Calculations on In₂Al₄NP₅ (Cm) (+0.75% uniaxial deformation along [100]) with r2SCAN meta-GGA yield a strain energy per atom of 0.440 meV per atom and an axial stress under uniaxial loading (tensile positive) of 0.976 GPa. With non-SCC DFTB (tight binding), we obtain for SiO₂ (P1) ((001) in-plane biaxial strain of -2%) a strain energy per atom of 2.221 meV per atom and a ⟨σ∥⟩ (tension positive) of -1.094 GPa. Calculations on SnPbSeTe (P2₁/m) ((100) in-plane biaxial strain of -2.4%) with PET-OMAD-S (machine-learned potential) yield a strain energy per atom of 9.473 meV per atom and a ⟨σ∥⟩ (tension positive) of -2.216 GPa. Calculations on InI3 (P21/c) (-1.5% biaxial strain in the (001) plane) with PET-MAD-S 1.6+D3(BJ) (machine-learned potential) yield a strain energy per atom of 0.915 meV per atom and a ⟨σ∥⟩ (tension positive) of -0.241 GPa. With PET-OMAD-S (machine-learned potential), we obtain for Zr₄O₇Te (Pmm2) (under uniaxial strain of +2.4% in the [010] direction, other dimensions fixed) a strain energy per atom of 5.340 meV per atom and an axial stress under uniaxial loading (tensile positive) of 4.940 GPa. With DFT (PBE), we obtain for a two-dimensional structure of As₄P₃Br₃ (-2.4% uniaxial strain along the shortest lattice vector) a strain energy per atom of 4.188 meV per atom and a σ2D (uniaxial, tensile positive) of -1.224 N/m. With DFT (PBE), we obtain for CaPbTe2 (P4/mmm) (+0.8% biaxial strain in the (001) plane) a strain energy per atom of 1.300 meV per atom and a ⟨σ∥⟩ (tension positive) of 0.767 GPa. Calculations on ordered ZnSe₀.₅Te₀.₅ (R3m) (+2% uniaxial deformation along [0001]) with r2SCAN meta-GGA yield a strain energy per atom of 2.610 meV per atom and an axial stress under uniaxial loading (tensile positive) of 1.848 GPa. With PET-MAD-S 1.6+D3(BJ) (machine-learned potential), we obtain for LiCuZrS₃ (Cmcm) ((001) in-plane biaxial strain of +0.75%) a strain energy per atom of 0.846 meV per atom and a ⟨σ∥⟩ (tension positive) of 1.002 GPa. With PET-MAD-S 1.6 (machine-learned potential), we obtain for WO3 (Pm-3m) (+3% uniaxial strain along [111], other dimensions held) a strain energy per atom of 11.26 meV per atom and an axial stress under uniaxial loading (tensile positive) of 8.780 GPa. With PBE+D3(BJ), we obtain for WMoS2Se2 (P-6m2) (-4.5% biaxial strain in the (0001) plane, other dimensions held) a strain energy per atom of 68.88 meV per atom and a ⟨σ∥⟩ (tension positive) of -14.45 GPa. With PET-OMAD-S (machine-learned potential), we obtain for a two-dimensional structure of MoTe₂ (uniaxial strain of +1.5% in the sheet plane, transverse to the shortest primitive vector) a strain energy per atom of 2.064 meV per atom and a σ2D (uniaxial, tensile positive) of 1.213 N/m. With optB88-vdW, we obtain for ordered In₀.₇₅Ga₀.₂₅Te₀.₅S₀.₅ (P3m1) ((0001) in-plane biaxial strain of +1.5%) a strain energy per atom of 3.080 meV per atom and a ⟨σ∥⟩ (tension positive) of 1.003 GPa. Calculations on trigonal Te (P3121) (-0.8% biaxial strain in the (0001) plane) with r²SCAN+D3(BJ) yield a strain energy per atom of 0.448 meV per atom and a ⟨σ∥⟩ (tension positive) of -0.215 GPa. Calculations on ordered Sn₀.₂₅Ge₀.₂₅Si₀.₅O₂ (Cmmm) ((001) in-plane biaxial strain of -0.8%) with rigid-ion Morse (force field) yield a strain energy per atom of 1.931 meV per atom and a ⟨σ∥⟩ (tension positive) of -4.140 GPa. With MACE-MPA-0 (machine-learned potential), we obtain for Ba₂RuMnBi₄ (I4̄m2) ((001) in-plane biaxial strain of +0.5%) a strain energy per atom of 0.205 meV per atom and a ⟨σ∥⟩ (tension positive) of 0.210 GPa.